r2SCAN run on Rh2Pd [P-3m1], neutral Rh vacancy, 27-atom cell, Pd-rich finished: defect formation energy = 1.65 eV
r2SCAN run on Cd6HgS3Te4 [R3m], neutral S-site vacancy (VS) (site 3 of 3), 42-atom cell, from the pure elements finished: defect formation energy = 2.88 eV
PBEsol run on C54-titanium disilicide, Er substituting for Ti (ErTi), 1 in 12 finished: a-axis length = 4.798 Å, lattice parameter b = 8.236 Å, cell length c = 8.578 Å, doped-site bond distance d_avg, averaged over the 10 nearest neighbours = 2.751 Å, relative change in volume per atom = 2.457 %
LDA run on Ni2SbTe3 [P-3m1], Ga substituting for Ni (next to 6 Te), 1 in 12 (remark: doubtful: it includes the strain energy of another functional's geometry) finished: ΔE_sub = 0.52 eV